Computed values

Formula; Space group; Case; Functional; Remark; Substitutional energy [eV]
In₄P₃Sb; P1, triclinic; Ge at the Sb position (Ge_Sb) (site 1 of 2), 1 in 4; DFT (PBEsol); doubtful; 0.38
D024 TiPt₃; P6₃/mmc, hexagonal; Cd at the Ti position (Cd_Ti) (site 2 of 2), 1 in 8; HSE06 hybrid DFT; -; 2.49